First-principles data

We ran r2SCAN on HSE06 geometries on Nb on Hf's site next to Sr on Hf's site in monoclinic HfO2 in P21/c (charge -2, spin 1/2, about C1 symmetry, nucleus: O with 1 Hf at 1.98 Å, 1 Nb at 1.99 Å and 1 Sr at 2.43 Å, 1.99 Å from the atom with the most spin) and found that its local spin population from Voronoi analysis is 0.043 electrons.

We ran transition-state theory with Eckart tunneling on PW6B95-D3(BJ)//ωB97X-D3(BJ) on the gas-phase ligand exchange Ti(CH3)Cl3 + SiH3N(CH3)2 → Ti(N(CH3)2)Cl3 + SiH3CH3 (remark: not checked against measurements) and found that its log10 k_HPL at 100 °C (k in cm³/molecule/s) is -24.1, its log10 k_HPL at 200 °C (k in cm³/molecule/s) is -22.7, its log10 k_HPL at 300 °C (k in cm³/molecule/s) is -21.7 and its log10 k_HPL at 400 °C (k in cm³/molecule/s) is -21.0.

We ran DD-PBE0 on HSE06 geometries on a complex of a B substitutional and a S substitutional in diamond (carbon) (charge 0, spin 1/2, about Cs symmetry, nucleus: S with 3 C at 1.70 to 1.76 Å and 1 B at 1.72 Å, part of the defect and with the most spin) and found that its local spin population from Voronoi analysis is 0.337 electrons.

When substitutional In on the Ti site in amorphous Ti42Si8N50 (averaged over sites) is calculated with PBEsol on r2SCAN geometries (remark: not checked against measurements; a learned potential made the glass; some hops differ from the host atom's; sites were chosen for an easy hop of the host's atom), the E_bind to an adjacent Ti vacancy (> 0 for attraction) is 0.37 eV.

We ran r2SCAN ΔSCF on r2SCAN+rVV10 geometries on a C atom (bonded to 3 H and C, and to Ru of the surface) of intact adsorbed Mo(NtBu)2(NMe2)2 on uncovered (0001) face of ruthenium (θ = 0.63 nm⁻²) (remark: its lab check passed, but had no case like this; partly dissociated, with a bond stretched by over 18%) and found that its E_B(C 1s) (E_F = 0, calibrated to one experimental line) is 284.32 eV.

When the gas-phase protolysis TaH3Cp2 + CH3C(O)OH → TaH3(CH3C(O)O)Cp + CpH is calculated with transition-state theory with Eckart tunneling on ωB97M-V//ωB97X-D3(BJ) (remark: this method missed its lab check on rates; part of the path wasn't followed, so the barrier may be higher), the log10 k_HPL at 100 °C (k in cm³/molecule/s) is -35.8, the log10 k_HPL at 200 °C (k in cm³/molecule/s) is -31.4, the log10 k_HPL at 300 °C (k in cm³/molecule/s) is -28.4 and the log10 k_HPL at 400 °C (k in cm³/molecule/s) is -26.3.

We ran rev-vdW-DF2 on the band of the bend of NH bonded to two Si (the 3rd highest in wavenumber of 4 such; one mode per cell) at the reacting site after the step N-H* + SiCl4 → N-SiCl3* + HCl on β-Si3N4(0001) with 6.0 NH2 and 6.0 NH per nm² (1.5 nm² cell) (remark: not checked against measurements; the product may have lower forms) and found that its IR intensity per cell from the dynamic dipole normal to the surface is 8.0 km/mol.

We ran RPBE on ruthenium oxide in P42/mnm (rutile-type, [010] shear of (001) planes, otherwise stress-free) (remark: the same calculation in r2SCAN missed its lab check) and found that its theoretical shear strength at the first true-stress peak is 32.6 GPa.

When an O atom (neighbours Ga at 1.88 Å (which has 3 O), Ga at 1.91 Å (4 O), Ga at 2.04 Å (4 O); 2.8 Å from the defect) at an O vacancy holding one H (charge 0; as H on metal; the missing O was bonded to 2 Ga and 1 Zn; nearest metals Ga at 1.8 Å, Zn at 2.0 Å, Ga at 2.2 Å, Ga at 2.6 Å and Ga at 2.8 Å) in a-Ga-Zn-O (cation ratio Ga:Zn = 5:1) is calculated with HSE06 on r2SCAN geometries (remark: not checked against measurements; a learned potential made the glass; it may ionize in a larger cell; this form is never the stable one in HSE06), the ¹⁷O isotropic hfcc is -134 MHz, the smallest-magnitude principal value of the ¹⁷O hyperfine tensor is -120 MHz, the ¹⁷O HFC tensor principal value of intermediate magnitude is -120 MHz and the ¹⁷O hyperfine coupling A_zz (largest-magnitude principal value) is -162 MHz.

We ran LAK on r2SCAN geometries on an In atom (neighbours O at 2.06, 2.12, 2.13 and 2.31 Å; nearest metal Ga at 3.11 Å; 2.02 Å from the defect) with the most spin in its sphere at an O vacancy (charge +1; the missing O was bonded to 1 In and 2 Ga; nearest metals Ga at 2.0 Å, In at 2.0 Å, Ga at 2.5 Å, Ga at 3.0 Å and Ga at 3.4 Å) in a-In-Ga-O (cation ratio In:Ga = 1:2) (remark: a learned potential made the glass; this form is never the stable one in HSE06) and found that its s contribution to the local spin moment in the PAW sphere is 0.113 electrons, its p spin population ρ_p inside the atom's PAW sphere is 0.086 electrons and its on-site d spin population (PAW sphere) is 0.006 electrons.

When the reaction O-H* + Co(MeCp)2 → O-Co(MeCp)* + MeCpH (first ligand exchange) on low-cristobalite SiO2(101) with 4.9 single silanol groups per square nanometre (surface cell area 1.63 nm²) is calculated with r2SCAN+rVV10 (remark: this method missed its lab check on barriers; a spin crossing wasn't calculated), the activation energy from the adsorbed state is 1.06 eV, the apparent activation energy (TS relative to the separated reactants) is 0.23 eV and the E_b,rev from an intermediate state is 0.17 eV.

When V_O in a-Ga-Zn-O (Ga:Zn = 2:1) (structure 4, 168 atoms per cell) is calculated with HISS + transition-state theory with r2SCAN prefactors (remark: a learned potential made the glass; not checked against measurements), the defect diffusivity at 100 °C in charge state +2, as log10(D in cm²/s) is -23.1, the defect diffusivity at 200 °C in charge state +2, as log10(D in cm²/s) is -18.6, the defect diffusivity at 300 °C in charge state +2, as log10(D in cm²/s) is -15.6 and the defect diffusivity at 400 °C in charge state +2, as log10(D in cm²/s) is -13.5.

When GaN(0001):F (3 F per 4 top Ga) + 1.9 HF nm⁻² (surface unit cell of 1.05 nm²) is calculated with rev-vdW-DF2//r2SCAN+rVV10 (remark: a rebuilt layer, which a real surface needn't reach; the polar slab has an unscreened field), the vacuum-level shift ΔE_vac from the unmodified surface, with the slab-interior potential as reference is -0.74 eV.

We ran r2SCAN+rVV10 on polar orthorhombic (Pca21) Hf0.25Zr0.75O2 with La on 6.25% of the cation sites and compensating vacancies on 1.56% of the O sites (stress-free, one quasi-random Zr23Hf7La2O63 cell) (remark: not checked against measurements) and found that its a-axis lattice constant is 5.291 Å, its lattice parameter b is 5.077 Å and its unit-cell dimension along the c axis is 5.118 Å.

When a bilayer of BiTeCl (Te-Bi-Cl from the bottom) in AbC CaB stacking (stacking order: bottom → top, anions: uppercase) is calculated with rev-vdW-DF2 (remark: not checked against measurements; sensitive to the choice of valence shells), the relative energy with respect to AbC AbC stacking is 90.04 meV per unit cell and the interlayer spacing d (between the facing atomic planes) is 3.798 Å.

We ran HSE06 on r2SCAN geometries on a Ga atom (with a share of the trapped electrons; neighbours O at 1.88, 1.89 and 1.98 Å; nearest metal Ga at 2.60 Å; 1.68 Å from the defect) at an O vacancy (charge 0; the missing O was bonded to 1 In and 2 Ga; nearest metals Ga at 1.5 Å, Ga at 1.7 Å, In at 2.7 Å, Ga at 3.3 Å and Zn at 3.6 Å) in amorphous In-Ga-Zn-O (In:Ga:Zn = 3:2:1) (remark: such values missed their lab check; a learned potential made the glass) and found that its quadrupole interaction constant C_Q of the ⁷¹Ga nucleus is 23.4 MHz and its quadrupolar asymmetry is 0.17.

When a complex of a Mg-on-Si substitution and a N-on-C substitution in 4H-carborundum (polytype 4H, defect charge -1, positions: Si (4-fold C coordination, 1.88-1.89 Å) and C (4-fold Si coordination, 1.88-1.90 Å)) is calculated with DFT (r2SCAN) (remark: such values missed their lab check; the frozen core may make Si's shifts 10 to 20% too large), the mean initial-state Si 2p binding energy shift of 3 atoms at 2.3 Å from the defect centre, relative to the pristine crystal is 0.17 eV, the mean initial-state Si 2p binding energy shift of 3 atoms at 3.3 Å from the defect centre, relative to the pristine crystal is -0.62 eV and the mean initial-state Si 2p binding energy shift of 2 atoms at 4.0 Å from the defect centre, relative to the pristine crystal is -0.64 eV.

We ran ωB97X-D3(BJ) on a reaction intermediate of GaH(C2H5)2 + BH3 → GaH2(C2H5) + BH2CH2CH3 (ligand exchange, gas phase) (S = 0, new bonds formed and old bonds not yet broken) and found that its interatomic distance R(Ga-C) for the bond cleaved during the reaction is 2.29 Å, its Mayer bond order of the Ga–C bond broken in the reaction is 0.32, its interatomic distance R(B-H) for the bond cleaved during the reaction is 1.31 Å, its Mayer bond order of the B–H bond broken in the reaction is 0.48, its Ga–H separation for the bond created by the reaction is 1.74 Å and its MBO(Ga–H) for the bond formed during the reaction is 0.46.

When La on Zr's site in Zr in P63/mmc is calculated with PBEsol on r2SCAN geometries (remark: not checked against measurements), the dissolution energy of La, referenced to bulk La is 0.68 eV.

When the Ga vacancy-H complex in the near-interface region of Al2O3 on As-terminated (001) In0.5Ga0.5As (5.4 Å deep in In0.5Ga0.5As, interface 1, top As-terminated In0.5Ga0.5As(001)/Al2O3 interface) is calculated with TASK (remark: one site in one model; shallow levels aren't counted; includes a wider rearrangement of the stack), the stable charge state at the VBM of In0.5Ga0.5As is 1 e and the stable defect charge state at E_F = E_C of In0.5Ga0.5As is -2 e.

We ran rev-vdW-DF2 on the transition state for diffusion of N into the Mo/Si-terminated tetragonal MoSi2(110) surface (N coverage 5.6 nm⁻² (3 per cell), least strongly bound atom between its lowest-energy surface and subsurface (depth ≤ 2.15 Å) sites, others stay on the surface) (remark: the saddle leads to a state with another adatom moved) and found that its maximal host-lattice displacement u_max produced jointly by all N atoms in the cell is 1.34 Å and its host-lattice strain energy per cell due to all N atoms is 2.38 eV.

We ran harmonic transition-state theory on r2SCAN+rVV10//rev-vdW-DF2 on the reaction Rh(MeCp)(chd)* → Rh(MeCp)* + chd* on Rh(211) precovered with 7.3 CO per nm² (1.78 nm² cell, chd: 1,3-cyclohexadiene) (remark: the same calculation in rev-vdW-DF2 missed its lab check on clean surfaces' barriers; the saddle has no imaginary mode on a rigid slab; the layer rearranges into a higher form than its reference, and a lower one may exist; the saddle is mainly another motion than the bond's breaking; the slab's lower magnetic state isn't used; may be too fast, as any rise to the separated fragments isn't counted) and found that its decadic logarithm of the forward rate coefficient in s⁻¹ at 200 °C is -3.2, its decadic logarithm of the forward rate coefficient in s⁻¹ at 300 °C is -0.5, its decadic logarithm of the forward rate coefficient in s⁻¹ at 400 °C is 1.4 and its log10 of the reactive uptake coefficient at 300 °C, excluding site blocking by the layer is 0.0.

We ran hybrid DFT (HSE06) on one F atom replacing one O atom in amorphous In-Ga-Zn oxide (In:Ga:Zn atomic ratio 1:4:1) (site mean, E_F set to the CBM, μ values = ½E(F2) and ½E(O2)) (remark: a learned potential made the glass; not checked against measurements) and found that its defect formation energy, q = +1 is -0.44 eV.

We ran HSE06 on r2SCAN geometries on an O atom (bonded to 3 Ga; 2.82 Å from the defect) at an O vacancy (charge +2; the missing O was bonded to 3 Ga; nearest metals Ga at 2.0 Å, Ga at 2.0 Å, Ga at 2.3 Å, Ga at 2.8 Å and Ga at 3.0 Å) in amorphous In-Ga oxide (In:Ga = 1:5) (remark: such values missed their lab check; a learned potential made the glass) and found that its NQCC C_Q for ¹⁷O is 4.81 MHz.